Compound  Case  Method  Shortest bond from adsorbate C to surface O [Å]
clean RuO<sub>2</sub>(110) with adsorbed CF<sub>2</sub>  coverage 0.85 per nm², intact  vdW-DF2  1.37